{"formula": "amorphous Al₂O₃ surface with F at an areal density of 7.2 atoms/nm²", "case": "F atom (bonded to Al of the surface) of intact adsorbed ClF3, coverage 0.90 per nm²", "xc": "PBEsol ΔSCF on r2SCAN+rVV10 geometries", "remark": "its lab check passed, but had no case like this; one small patch, and a learned potential made the glass; the surface is metastable, as it has a lower form; partly dissociated, with a bond stretched by over 18%; a bond of the surface opens", "F 1s XPS binding energy referred to the vacuum level of the surface before adsorption and calibrated to a single measured peak [eV]": 691.96}
{"formula": "dried amorphous SiO2, with strained, exposed Si and 1.4 free OH per nm²", "case": "F atom (bonded to C; one of 3 alike) of intact adsorbed CF3COOH, coverage 0.69 per nm²", "xc": "HSE06 ΔSCF on r2SCAN+rVV10 geometries", "remark": "its lab check passed, but had no case like this; one small patch, and a learned potential made the glass; the surface is metastable, as it has a lower form; at best metastable, as a reacted form is lower", "F 1s XPS binding energy referred to the vacuum level of the surface before adsorption and calibrated to a single measured peak [eV]": 695.42}
{"formula": "fluorinated monoclinic HfO2(-111), with 18.3 F per nm²", "case": "surface F atom (bonded to Hf; 0.5 Å below the adsorbate-free surface's top heavy atom) beside intact adsorbed EtOH, coverage 0.76 per nm²", "xc": "HSE06 ΔSCF on r2SCAN+rVV10 geometries", "remark": "its lab check passed, but had no case like this; the surface is metastable, as it has a lower form; a bond of the surface opens", "F 1s XPS binding energy referred to the vacuum level of the surface before adsorption and calibrated to a single measured peak [eV]": 691.14}